[r²SCAN] orthorhombic GaAl2N3 in Cmc2_1: ρ_calc = 4.28 g/cm3, ΔE vs. competing phases = 1 meV atom⁻¹, cohesive energy of the solid = 5.36 eV atom⁻¹
[r²SCAN+rVV10] Sr4UN4 in C2/m: ρ_calc = 5.27 g/cm3, ΔE vs. competing phases = 30 meV atom⁻¹, cohesive energy of the solid = 4.83 eV atom⁻¹, electronic DOS g(E_F) = 0.19 per eV per atom